First-principles data

Rb$_2$KAmCl$_6$ [R$\bar{3}$m] / r2SCAN+rVV10 / average atomic basin volume of rubidium from Bader analysis: 30.5 Å^3 / average atomic basin volume of potassium from Bader analysis: 20.5 Å^3 / average atomic basin volume of americium from Bader analysis: 19.3 Å^3 / average atomic basin volume of chlorine from Bader analysis: 36.1 Å^3
Sr3Co2RuO9 [P1] / r2SCAN+U / average atomic basin volume of strontium from Bader analysis: 15.6 Å^3 / average atomic basin volume of cobalt from Bader analysis: 7.3 Å^3 / average atomic basin volume of ruthenium from Bader analysis: 9.1 Å^3 / average atomic basin volume of oxygen from Bader analysis: 12.1 Å^3